Calculations on KB3O5 [P21/c] with SCAN yield a volume of 11.9 A^3/atom.
With HSE06 hybrid DFT, we obtain for rhombohedral Sr₃Cr₂O₈ [R3̄m, #166] (structure optimized with r2SCAN+U) (remark: on the structure from r²SCAN+U, of the electrons alone, at long wavelengths) a refractive index (RI) of 1.92 and an optical birefringence of 0.0143.